r²SCAN predicts that paraelectric barium aluminate has an electronic permittivity by r2SCAN of 2.86.
r²SCAN gives ZnAs2O4 [P42/mbc] an electronic permittivity by r2SCAN of 3.85.